cubic GaAs, pair made of a B-on-Ga substitution and a Zn-on-Ga substitution, charge -1, atom: As with 1 B at 2.15 Å, 1 Zn at 2.47 Å and 2 Ga at 2.47 Å, 2.1 Å from the defect by r2SCAN ΔSCF (remark: such values missed their lab check; one k-point can split like atoms by about 0.3 eV) → core-level As 3d binding-energy shift (relative to the perfect crystal) -0.30 eV, initial-state part of the As 3d shift (relative to the perfect crystal) -0.32 eV, final-state (screening) part of the As 3d shift (relative to the perfect crystal) 0.02 eV
CuAu-I ordered InGaAs2 (space group #115), pair made of a S-on-As substitution and a Zn-on-Ga substitution, In and Ga in alternate (001) planes (the real alloy is mostly random), charge 0, atom: As with 1 Ga at 2.46 Å, 1 Zn at 2.46 Å and 2 In at 2.60 Å, 2.5 Å from the defect by r2SCAN ΔSCF (remark: such values missed their lab check; one k-point can split like atoms by about 0.3 eV) → core-level As 3d binding-energy shift (relative to the perfect crystal) -0.25 eV, initial-state part of the As 3d shift (relative to the perfect crystal) -0.28 eV, final-state (screening) part of the As 3d shift (relative to the perfect crystal) 0.03 eV